Calculated properties

We ran SOGGA11 on Hf2SSe3 [P-3m1] (remark: doubtful: it includes the strain energy of another functional's geometry) and found that its formation energy is -1.5 eV atom⁻¹.

We ran DFT (r2SCAN) on Al<sub>4</sub>InBP<sub>6</sub> [P3m1] and found that its formation energy is -0.5 eV atom⁻¹.

When Zn<sub>2</sub>Ca<sub>2</sub>Sb<sub>2</sub>O [P6<sub>3</sub>/mmc] is calculated with DFT (r2SCAN), the formation energy is -1.2 eV atom⁻¹.

We ran hybrid DFT (HSE06) on MnSiO3 [R-3] and found that its formation energy is -2.4 eV atom⁻¹. As measured, MnSiO3 (P-1) has a formation enthalpy of -302.5 kcal/mol (298 K, crystalline).

When VTaB<sub>4</sub> [P6/mmm] is calculated with DFT (r2SCAN), the formation energy is -0.7 eV atom⁻¹.

We ran DFT (r2SCAN) on InBPAs [P3m1] and found that its formation energy is 0.1 eV atom⁻¹.

We ran BEEF-vdW on Nb<sub>2</sub>ScB<sub>4</sub> [Immm] and found that its formation energy is -0.8 eV atom⁻¹.

We ran r2SCAN+rVV10 on NiIr<sub>3</sub>Si<sub>2</sub> [P-4m2] and found that its formation energy is -0.5 eV atom⁻¹.

We ran r2SCAN-L on RhY<sub>2</sub>Si<sub>2</sub> [P4/mbm] and found that its formation energy is -0.9 eV atom⁻¹.

We ran r2SCAN+D3(BJ) on Na<sub>2</sub>HOCl [P2<sub>1</sub>/m] and found that its formation energy is -1.8 eV atom⁻¹.

When Ba2Al6BiSb [Amm2, orthorhombic] is calculated with DFT-PBEsol, the formation energy is -0.3 eV atom⁻¹.

We ran MACE-MPA-0 (machine-learned potential) on NbCaBa<sub>2</sub>O<sub>6</sub> [C2/m] and found that its formation energy is -2.8 eV atom⁻¹.

When ordered Cs<sub>0.5</sub>Rb<sub>0.5</sub>VAs<sub>2</sub> [F-43m] is calculated with optB88-vdW, the formation energy is -0.3 eV atom⁻¹.

When AlCa<sub>3</sub>O [Pm-3m] is calculated with SOGGA, the formation energy is -1.3 eV atom⁻¹.

We ran PET-MAD-S 1.6+D3(BJ) (machine-learned potential) on LuFr<sub>3</sub>F<sub>6</sub> [I4/m] and found that its formation energy is -3.5 eV atom⁻¹.

We ran vdW-DF-C09 on TaW<sub>4</sub>N<sub>5</sub> [P-6m2] and found that its formation energy is -0.8 eV atom⁻¹.

We ran MS-B86bl on TaGaO<sub>4</sub> [F-43m] and found that its formation energy is -2.3 eV atom⁻¹.

We ran vdW-DF3-opt1 on Mo<sub>2</sub>Ta<sub>2</sub>CN [P-3m1] and found that its formation energy is -0.5 eV atom⁻¹.

We ran DFT (r2SCAN) on NaIn2GaF6 [Fm-3m] and found that its formation energy is -2.5 eV atom⁻¹.

We ran DFT (r2SCAN) on NaBVO<sub>4</sub> [I-4] and found that its formation energy is -2.5 eV atom⁻¹.

We ran PET-OMat-S (machine-learned potential) on Hf2NbC3 [P-3m1] and found that its formation energy is -0.9 eV atom⁻¹.

We ran DFT (r2SCAN) on HfSi [P6<sub>3</sub>/mmc] and found that its formation energy is -0.2 eV atom⁻¹. Experiment gives HfSi (Pnma) a formation enthalpy of -142.26 kJ/mol.

We ran PET-MAD-S 1.6 (machine-learned potential) on RbNS<sub>3</sub> [R3m] and found that its formation energy is -0.1 eV atom⁻¹.

When ordered YTe<sub>1.25</sub>Se<sub>0.75</sub> [Fmm2] is calculated with DFT-PBEsol, the formation energy is -1.3 eV atom⁻¹.

We ran DFT (LDA) on Cd<sub>2</sub>MgSe<sub>3</sub> [P3m1] and found that its formation energy is -0.8 eV atom⁻¹.

We ran DFT (LDA) on CuRhScSi [F-43m] and found that its formation energy is -0.7 eV atom⁻¹.

When Ta2MoAsP2 [Amm2] is calculated with PET-MAD-S 1.6 (machine-learned potential), the formation energy is -0.8 eV atom⁻¹.

When VRh3Ga2 [P4/mmm] is calculated with DFT (LDA) (remark: doubtful: it includes the strain energy of another functional's geometry), the formation energy is -0.6 eV atom⁻¹.

When Ti<sub>4</sub>N<sub>5</sub> [I4/m] is calculated with DFT (r2SCAN), the formation energy is -1.7 eV atom⁻¹.

We ran SCAN on Cu<sub>4</sub>PtHf [F-43m] and found that its formation energy is -0.5 eV atom⁻¹.

We ran DFT-PBEsol on TiAg<sub>3</sub>NaS<sub>4</sub> [P-43m] and found that its formation energy is -0.7 eV atom⁻¹.

When Cu<sub>4</sub>NiRu [P4/mmm] is calculated with DFT-PBEsol, the formation energy is 0.1 eV atom⁻¹.